We ran SCAN on PdAuGe₂ (Pmn2₁, no. 31) and found that its DOS within ~0.2 eV of E_F is 0.347 states/eV per atom.

When Sr₂TiNbO₆ (P4/mmm, no. 123) is calculated with PW91, the DOS within ~0.2 eV of E_F is 0.206 states/eV per atom.

When AgGaOS (P3m1, no. 156) (under 2.5 GPa) is calculated with PBEsol, the DOS within ~0.2 eV of E_F is 0.367 states/eV per atom.

We ran PBE on ordered W₀.₅Mo₀.₅N (P3m1, no. 156) ([11-20], [1-100] shear strain component = +3.6%) and found that its DOS within ~0.2 eV of E_F is 0.357 states/eV per atom, its strain energy E_s is 8.834 meV per atom and its shear component of the stress tensor is 7.593 GPa.

We ran PBE on Sc₂CrSiN₄ (P-6m2, no. 187) and found that its DOS within ~0.2 eV of E_F is 0.351 states/eV per atom, its spin polarization near E_F is -16.64 % and its highest spin moment of any atom is 2.524 μ_B.

We ran rSCAN on HfTa₃NbC₅ (Imm2, no. 44) and found that its DOS within ~0.2 eV of E_F is 0.273 states/eV per atom.

We ran r2SCAN on CoNiTe₂ (P-3m1, no. 164) and found that its DOS within ~0.2 eV of E_F is 0.677 states/eV per atom and its average band velocity magnitude at E_F is 3.578 10⁵ m/s.

We ran PBE on NbMoRuCo (Pmmm) (+2.4% biaxial strain in the (001) plane, other dimensions held) and found that its DOS within ~0.2 eV of E_F is 1.206 states/eV per atom, its average band velocity magnitude at E_F is 4.017 10⁵ m/s and its average in-plane normal stress (+ tensile, − compressive) is 10.93 GPa.

When ordered Ta₀.₈Nb₀.₂N (Amm2, no. 38) is calculated with LDA, the DOS within ~0.2 eV of E_F is 0.051 states/eV per atom.

When Ti₂Si₃C₃Sn₂ (R3m, no. 160) is calculated with PBEsol, the DOS within ~0.2 eV of E_F is 0.498 states/eV per atom.

When TaWO₄ (Cmmm, no. 65) is calculated with PBEsol, the DOS within ~0.2 eV of E_F is 0.509 states/eV per atom.

We ran PBE on LaCrAsS (P4/nmm) and found that its DOS within ~0.2 eV of E_F is 0.228 states/eV per atom and its highest spin moment of any atom is 3.050 μ_B.

When Ru₇Pt₃ (Amm2, no. 38) (-1.2% uniaxial strain parallel to [001]) is calculated with PBEsol, the DOS within ~0.2 eV of E_F is 1.014 states/eV per atom, the strain energy E_s is 2.858 meV per atom and the σ_uniaxial (tensile > 0) is -5.478 GPa.

We ran PBEsol on ScP₂S₄Br (P4/mmm, no. 123) and found that its DOS within ~0.2 eV of E_F is 0.276 states/eV per atom.

We ran LDA on TiVI6 (P-31m) (-0.5% uniaxial strain along [0001]) and found that its DOS within ~0.2 eV of E_F is 0.750 states/eV per atom, its spin polarization near E_F is 65.22 % and its highest spin moment of any atom is 1.952 μ_B.

We ran LDA on Sn₂HF (P-4m2, no. 115) (under 6 GPa) and found that its DOS within ~0.2 eV of E_F is 0.324 states/eV per atom.